Computed values

Calculations on a Zn atom (bonded to 4 O; to 5 O without the defect; 2.75 Å from the defect) at an O vacancy with one H 4.1 Å away (charge -1; as H on metal; the missing O was bonded to 1 In and 3 Zn; the metals nearest to the vacant site are In at 1.4 Å, Zn at 1.8 Å, Zn at 2.1 Å, Zn at 2.7 Å and Zn at 3.3 Å) in amorphous In-Zn-O with In:Zn = 1:3 with r²SCAN (remark: such values missed their lab check; a learned potential made the glass; it may ionize in a larger cell; metals trap two of the electrons, and in HSE06 such forms are almost never as stable as charge +1; the sign means little, as η is near 1) yield a ⁶⁷Zn quadrupole coupling constant (C_Q) of -20.8 MHz and a quadrupolar asymmetry parameter η_Q of 0.97.

Calculations on a Zn atom (bonded to 4 O at 1.89 to 2.07 Å) in amorphous In-Zn-O with In:Zn = 1:2 (defect-free quenched configuration #6) with LAK on r2SCAN geometries (remark: such values missed their lab check; a learned potential made the glass) yield a ⁶⁷Zn quadrupole coupling constant (C_Q) of 27.9 MHz.

With LAK on r2SCAN geometries, we obtain for a Zn atom (neighbours O at 1.85, 1.92 and 1.95 Å; nearest metal Ga at 2.64 Å; 2.34 Å from the defect) at an O vacancy (charge +2; the missing O was bonded to 1 Ga and 3 Zn; nearest metals Ga at 2.1 Å, Zn at 2.2 Å, Zn at 2.3 Å, Zn at 2.4 Å and Zn at 3.7 Å) in amorphous Ga-Zn oxide (Ga:Zn = 1:1) (remark: such values missed their lab check; a learned potential made the glass) a ⁶⁷Zn quadrupole coupling constant (C_Q) of 48.9 MHz and a quadrupolar asymmetry parameter η_Q of 0.65.

With LAK on r2SCAN geometries, we obtain for a Zn atom (bonded to 4 O; 3.26 Å from the defect) at an O vacancy holding one H (charge -1; as H on metal; the missing O was bonded to 2 In and 2 Zn; nearest metals In at 1.4 Å, In at 2.3 Å, Zn at 2.4 Å, Zn at 3.1 Å and Zn at 3.1 Å) in amorphous In-Ga-Zn oxide (In:Ga:Zn = 2:1:3) (remark: such values missed their lab check; a learned potential made the glass; it may ionize in a larger cell; metals trap two of the electrons, and in HSE06 such forms are almost never as stable as charge +1) a ⁶⁷Zn quadrupole coupling constant (C_Q) of 31.9 MHz.

Calculations on a Zn atom (bonded to 4 O; 4.00 Å from the defect) at an O vacancy (charge 0; the missing O was bonded to 1 Ga and 2 Zn; nearest metals Ga at 1.5 Å, Zn at 1.7 Å, Zn at 2.2 Å, Zn at 3.1 Å and Zn at 3.2 Å) in amorphous InGaZnO_x (In/Ga/Zn molar ratio 1/1/4) with HSE06 on r2SCAN geometries (remark: such values missed their lab check; a learned potential made the glass; the sign means little, as η is near 1) yield a ⁶⁷Zn quadrupole coupling constant (C_Q) of 15.2 MHz.

Calculations on a Zn atom (bonded to 4 O at 1.91 to 2.08 Å) in amorphous InGaZnO_x (In/Ga/Zn molar ratio 1/4/1) (defect-free quenched configuration #7) with LAK on r2SCAN geometries (remark: such values missed their lab check; a learned potential made the glass) yield a ⁶⁷Zn quadrupole coupling constant (C_Q) of 50.3 MHz.

Calculations on a Zn atom (bonded to 5 O; 3.66 Å from the defect) at an O vacancy holding one H (charge +1; as H on metal; the missing O was bonded to 2 In and 2 Zn; nearest metals In at 1.8 Å, In at 2.1 Å, Zn at 2.4 Å, Zn at 2.7 Å and Zn at 2.9 Å) in amorphous InGaZnO_x (In/Ga/Zn molar ratio 5/1/6) with HSE06 on r2SCAN geometries (remark: such values missed their lab check; a learned potential made the glass; includes a lasting rearrangement of the glass) yield a ⁶⁷Zn quadrupole coupling constant (C_Q) of -12.8 MHz.

Calculations on a Zn atom (bonded to 4 O; 3.89 Å from the defect) at an O vacancy holding one H (charge -1; as H on metal; the missing O was bonded to 2 Ga and 1 Zn; nearest metals Ga at 1.6 Å, Zn at 1.8 Å, Ga at 3.1 Å, Zn at 3.4 Å and Ga at 3.5 Å) in amorphous Ga-Zn-O with Ga:Zn = 2:1 with r²SCAN (remark: such values missed their lab check; a learned potential made the glass; metals trap two of the electrons) yield a ⁶⁷Zn quadrupole coupling constant (C_Q) of 16.6 MHz and a quadrupolar asymmetry parameter η_Q of 0.35.

With r²SCAN, we obtain for a Zn atom (bonded to 4 O; 3.54 Å from the defect) at interstitial H (charge +1; as a hydroxyl; nearest metals Ga at 2.7 Å, In at 2.7 Å, In at 2.8 Å, In at 2.9 Å and In at 3.0 Å) in amorphous InGaZnO_x (In/Ga/Zn molar ratio 4/1/1) (remark: such values missed their lab check; a learned potential made the glass; includes a lasting rearrangement of the glass) a ⁶⁷Zn quadrupole coupling constant (C_Q) of -23.4 MHz and a quadrupolar asymmetry parameter η_Q of 0.69.

With HSE06 on r2SCAN geometries, we obtain for a Zn atom (bonded to 4 O; 3.96 Å from the defect) at interstitial H (charge -1; as H on metal; nearest metals Zn at 1.6 Å, Zn at 1.8 Å, Ga at 2.5 Å, Zn at 3.1 Å and Zn at 3.3 Å) in amorphous In-Ga-Zn oxide (In:Ga:Zn = 1:3:6) (remark: such values missed their lab check; a learned potential made the glass; usually not the lowest form at this charge; the sign means little, as η is near 1) a ⁶⁷Zn quadrupole coupling constant (C_Q) of -13.0 MHz.

Calculations on a Zn atom (bonded to 5 O; to 4 O without the defect; 3.03 Å from the defect) at interstitial H (charge -1; as a hydroxyl; nearest metals Zn at 2.4 Å, Zn at 2.4 Å, Zn at 2.7 Å, Zn at 2.7 Å and Zn at 3.0 Å) in amorphous In-Zn-O with In:Zn = 1:5 with LAK on r2SCAN geometries (remark: such values missed their lab check; a learned potential made the glass; it may ionize in a larger cell; metals trap two of the electrons, and in HSE06 such forms are almost never as stable as charge +1; includes a lasting rearrangement of the glass; the sign means little, as η is near 1) yield a ⁶⁷Zn quadrupole coupling constant (C_Q) of -12.7 MHz.

With LAK on r2SCAN geometries, we obtain for a Zn atom (bonded to 4 O at 1.87 to 2.45 Å) in amorphous Ga-Zn oxide (Ga:Zn = 1:2) (defect-free, quenched sample 5) (remark: such values missed their lab check; a learned potential made the glass) a ⁶⁷Zn quadrupole coupling constant (C_Q) of 49.6 MHz.